GGA-PBE run on hexagonal aluminum nitride in P-6m2, #187, 2D slab, 1 ML (remark: doubtful: it includes the strain energy of another functional's geometry) finished: energy of formation = -0.83 eV per atom